crystal & space group & system & functional & surface energy [J/m2] \\
\hline
PbLa3O6 & C2/c & (110) surface & r2SCAN & 0.7 \\